DFT results

Compound, Space group, Case, Theory, Remark, Result
hexagonal InAuSc (10-10), "P-62m, #189", slab thickness = 17.6 Å, r2SCAN+SOC, -, vacuum work function 4.44 eV
ZrMo2O8, P-3m1, "Zn substituting for Mo, 25% Zn", r2SCAN+D3(BJ), doubtful, largest atomic spin magnetic moment 1.792 μB
monoclinic Al4GaP2Sb3 (010), "Cm, #8", slab thickness = 8.3 Å, rev-vdW-DF2, doubtful: it includes the strain energy of another functional's geometry, surface energy γ 0.72 J m-2
monoclinic KN2O2SF5, "P21/m, #11", "P dopant on a N site (2-fold site), 1/8 substitution", rVV10, -, theoretical maximum gap around the Fermi energy 1.772 eV; theoretical occupied-unoccupied gap 1.772 eV
tetragonal NbFr2SeBr5, "I4mm, #107", -, PET-MAD-S 1.6+D3(BJ) (machine-learned potential), without LO-TO splitting, highest Γ-point phonon frequency 340 cm^-1
CaCu2S2, P-3m1, "(11-20) surface, 15.4 Å film", r2SCAN meta-GGA, -, surface energy γ 0.67 J m-2
triclinic ZnCu2SiSSe3, "P1, #1", "neutral Cu on the Se site (site 2 of 2), 40-atom supercell, elemental reference states", MACE-MPA-0 (machine-learned potential), -, defect formation energy 2.45 eV
PuTe2, P4/nmm, -, BEEF-vdW, -, D(E) averaged from about 0.2 eV below to about 0.2 eV above E_F 1.844 states/eV per atom; spin polarisation of the electronic states near the Fermi level 91.73 %; largest atomic spin magnetic moment 5.248 μB
tetragonal AlTa4Ge (100), "I422, #97", slab thickness = 6.2 Å, HSE06 hybrid DFT, -, theoretical band gap 0.00 eV
cubic AlIrMn2 (110), "F-43m, #216", slab thickness = 4.1 Å, DFT-LDA, -, net magnetization 2.06 μB per atom
Lu4Te3S2O2, C2, -, DFT (PBEsol), "doubtful: the k-mesh, or the interpolation on it, may be too coarse", median of the energy distribution of optical transitions 3.296 eV
tetragonal Al2FeMn, "I-4m2, #119", -, DFT (PBEsol), -, lattice parameter a 3.592 Å; lattice constant c 7.870 Å; crystal density 5.388 g/cm^3; average nearest-neighbor distance 2.540 Å; minimum nearest-neighbour distance 2.540 Å
Be2SeTe, P-4m2, "Sb substituting for Se, 1 in 16", DFT (PBEsol), "doubtful: the moment doesn't fit the electron count, so bands are partly filled on this k-mesh", theoretical maximum gap around the Fermi energy 1.407 eV; theoretical occupied-unoccupied gap 0.000 eV
orthorhombic H2HgNCl, "Pmma, #51", "neutral N self-interstitial, 40 atoms/cell", HISS, doubtful, theoretical maximum gap around the Fermi energy 3.323 eV
InAl4As4Sb, R3m, -, DFT (PBEsol), -, polycrystalline transverse sound velocity 2.815 km s⁻¹; elastic Debye temperature θ_D 318.9 K
MnAs2F12, P-1, -, rVV10, -, bulk elastic modulus 21 GPa
tetragonal Al2CuPtRu2, "P4/mmm, #123", -, r2SCAN+rVV10+SOC, -, D(E) averaged from about 0.2 eV below to about 0.2 eV above E_F 0.894 states/eV per atom
monoclinic Sn2Cd2Rb3Cs, "Pm, #6", -, HSE06 hybrid DFT, -, theoretical maximum gap around the Fermi energy 0.614 eV; theoretical occupied-unoccupied gap 0.614 eV
Sr2PtNi3Sb4, P-4m2, "neutral Pt-on-Sb antisite (site 2 of 3), 30-atom cell", r2SCAN+SOC, -, D(E) averaged from about 0.4 eV below to about 0.4 eV above E_F 0.581 states/eV per atom
monoclinic SnZn3Si2O9, "C2, #5", -, r2SCAN meta-GGA, -, volume 14.1 Å3/atom
Ba3FeO4, R-3c, "neutral Ar interstitial, 32-atom cell, from the pure elements", r2SCAN+rVV10, -, defect formation energy 3.54 eV
Ba2Sr2SO3, I4/mmm, -, DFT (PBEsol), doubtful, direction-averaged hole mass m_h (harmonic mean) 0.956 m_0
Hf3Zr3In, P63/m, "Sc substituting for Zr, 1 in 12", r2SCAN meta-GGA, -, lattice parameter a 8.428 Å; lattice constant c 5.144 Å; average distance from the dopant site to its 12 nearest neighbors 3.193 Å; change in average atomic volume 0.127 %
hexagonal CoSr3C3N3 (0001), "P63/m, #176", slab thickness = 10.7 Å, HSE06 hybrid DFT, -, theoretical smallest direct gap 0.983 eV
A15 trimolybdenum silicide, -, "Cd dopant on a Si site, doped with 12.5% cadmium", DFT (PBEsol), -, D(E) averaged from about 0.4 eV below to about 0.4 eV above E_F 0.486 states/eV per atom
hexagonal Zr5Ge4, "P63/mcm, #193", "Hf dopant on a Zr site (7-fold site), 1/20 substitution", r2SCAN meta-GGA, -, energy of substitution 0.30 eV
monoclinic Pb3SnGeSi, "Cm, #8", -, r2SCAN meta-GGA, -, crystal density 7.016 g/cm^3; average nearest-neighbor distance 2.607 Å; lattice parameter a 15.00 Å; unit cell dimension b 4.531 Å; lattice constant c 6.472 Å; angle β between the conventional lattice vectors a and c 115.2 degrees
orthorhombic Nb3Sc6LiNa2N12, "Fmm2, #42", -, HSE06 hybrid DFT, -, direction-averaged hole mass m_h (harmonic mean) 1.344 m_0; mixing enthalpy with respect to Fmm2 LiSc2NbN4 and Fmm2 NaSc2NbN4 0.372 meV atom⁻¹
Mn2AuN, R-3m, "(11-20) surface, 4.3 Å film", HSE06 hybrid DFT, doubtful: it includes the strain energy of another functional's geometry, surface energy γ 1.14 J m-2
tetragonal AlGaBeSe4, "I-4, #82", -, r2SCAN meta-GGA, -, theoretical maximum gap around the Fermi energy 2.340 eV; theoretical occupied-unoccupied gap 2.340 eV
TaZrC, -, "(110) surface slab, film thickness ~9 Å, plane indexed on the ordered lattice, Ge replacing the outermost C atoms", HSE06 hybrid DFT, -, theoretical band gap 0.00 eV
monoclinic ZrHf6C3N4, "C2/m, #12", "neutral C self-interstitial, 42-atom supercell, elemental reference states", PET-OMAD-S (machine-learned potential), -, defect formation energy 4.05 eV